According to DFT (r2SCAN), LiZnSeH [R-3m] has a volume per atom of 16.0 Å³/atom. According to PET-OMAD-S (machine-learned potential), InGa3Al2N6 [C222] (under biaxial strain of -3% in the (001) plane) has a volume per atom of 11.4 Å³/atom.